First-principles data

With DFT (r2SCAN), we obtain for Pt substituting for Nb (7-fold site) in Nb5Se4 in I4/m (1 in 15) a density of states within about 0.4 eV of the Fermi level of 0.470 states/eV per atom.

With DFT-PBEsol, we obtain for neutral antisite N on the C sublattice (next to 4 Nb and 1 Ti) in NbTiCN in No. 187 (calculated in a cell of 36 atoms) a density of states within about 0.4 eV of the Fermi level of 0.481 states/eV per atom.

With DFT-PBEsol, we obtain for a P substitutional on C (next to 3 Mo and 3 Ti) in Mo3TiC2N2 in No. 156 (site fraction 1/8) a density of states within about 0.4 eV of the Fermi level of 0.441 states/eV per atom, a spin polarisation near the Fermi level of -2.81 %, a net spin moment of the cell of 0.834 μB and a largest spin moment on one atom of 0.114 μB.

With revTPSS, we obtain for InHf4GeN2 in No. 187 a density of states within about 0.4 eV of the Fermi level of 0.377 states/eV per atom.

Calculations on a neutral missing Co atom (site 5 of 6) in Cu2Co3 in No. 8 (calculated in a cell of 30 atoms) with BEEF-vdW yield a density of states within about 0.4 eV of the Fermi level of 1.030 states/eV per atom, a spin polarisation near the Fermi level of -68.84 %, a net spin moment of the cell of 27.46 μB and a largest spin moment on one atom of 1.678 μB.

With DFT (r2SCAN), we obtain for a neutral Ni vacancy (6-fold site) in AuNi5Te8 in I-4m2 (28-atom cell) a density of states within about 0.4 eV of the Fermi level of 0.611 states/eV per atom.

With r2SCAN+D3(BJ)+SOC, we obtain for a neutral S vacancy (site 3 of 10) in NbW4S10 in Cm (30-atom cell) a density of states within about 0.4 eV of the Fermi level of 0.237 states/eV per atom.

With HISS, we obtain for neutral interstitial N in Ir4La8Ba in No. 2 (calculated in a cell of 26 atoms) a density of states within about 0.4 eV of the Fermi level of 0.610 states/eV per atom.

With hybrid DFT (HSE06), we obtain for a P substitutional on B in CrB-type niobium monoboride (site fraction 1/14) a density of states within about 0.4 eV of the Fermi level of 0.233 states/eV per atom.

Calculations on a Se substitutional on Te in NiHf6Te2 in No. 157 (site fraction 1/6) with TM yield a density of states within about 0.4 eV of the Fermi level of 0.638 states/eV per atom.

Calculations on a neutral Y-on-In antisite (site 3 of 3) in Y2AuIn8 in Cmmm (33-atom cell) with DFT-PBEsol yield a density of states within about 0.4 eV of the Fermi level of 0.432 states/eV per atom.

With r2SCAN+rVV10, we obtain for Sn2YMg in No. 139 a density of states within about 0.4 eV of the Fermi level of 0.446 states/eV per atom.

With DFT-PBEsol, we obtain for a Ni substitutional on Co in Heusler SnCo2Mn (site fraction 1/16) a density of states within about 0.4 eV of the Fermi level of 0.447 states/eV per atom, a net spin moment of the cell of 41.04 μB and a largest spin moment on one atom of 3.216 μB.

With DFT-PBEsol, we obtain for Mn substituting for Ti (site 1 of 4) in Ti5Mo3 in Pmm2 (1 in 20) a density of states within about 0.4 eV of the Fermi level of 1.358 states/eV per atom.

With MS0, we obtain for Pb substituting for In in Ti5In3 in P63/mcm (1 in 12) a density of states within about 0.4 eV of the Fermi level of 1.031 states/eV per atom.

Calculations on NiRu2Sc3 in No. 123 with DFT-PBEsol yield a density of states within about 0.4 eV of the Fermi level of 0.546 states/eV per atom.

Calculations on a neutral missing Ir atom (site 3 of 3) in Ir3Ti4 in No. 2 (calculated in a cell of 28 atoms) with r2SCAN+SOC yield a density of states within about 0.4 eV of the Fermi level of 0.759 states/eV per atom.

With BEEF-vdW, we obtain for Cu substituting for Co in W2IrCo in P4/mmm (1 in 8) a density of states within about 0.4 eV of the Fermi level of 0.590 states/eV per atom.

Calculations on Cu4Pd3 in No. 148 with DFT-PBEsol (remark: doubtful) yield a density of states within about 0.4 eV of the Fermi level of 0.602 states/eV per atom.

With HSE03, we obtain for C substituting for N in Ba8AuN2 in P-1 (1 in 6) a density of states within about 0.4 eV of the Fermi level of 0.774 states/eV per atom.

With r2SCAN+rVV10, we obtain for CuSr2 in No. 140 a density of states within about 0.4 eV of the Fermi level of 0.773 states/eV per atom.

Calculations on Co substituting for Ni (15-fold site) in Ni5B3 in Fmmm (1 in 20) with DFT (r2SCAN) yield a density of states within about 0.4 eV of the Fermi level of 0.479 states/eV per atom.

With hybrid DFT (HSE06), we obtain for a neutral missing Co atom (next to 7 Co, 1 Cu and 4 Ni) in CuNi3Co6 in No. 38 (calculated in a cell of 30 atoms) a density of states within about 0.4 eV of the Fermi level of 0.265 states/eV per atom, a spin polarisation near the Fermi level of -20.68 %, a net spin moment of the cell of 40.68 μB and a largest spin moment on one atom of 2.203 μB.

Calculations on Ag5In3 in Cmmm with r2SCAN+SOC yield a density of states within about 0.4 eV of the Fermi level of 0.299 states/eV per atom.